First-principles data

bare anatase TiO2(101), surface Ti atom (bonded to 5 O, and to C of the adsorbate; 0.8 Å below the adsorbate-free surface's top heavy atom) beside intact adsorbed CO, coverage 0.86 per nm² / HSE06 ΔSCF on r2SCAN+rVV10 geometries (remark: less sure for a transition metal in a compound) / binding energy offset of the titanium 2p3/2 photoemission peak from the substrate's own peak -0.07 eV